Compound & Space group & Method & Remark & Theoretical electronic band gap [eV] \\
\hline
InSbNAs & P3m1, No. 156 & r²SCAN & doubtful: the gap is so narrow that the bands may be crossed or inverted & 0.1 \\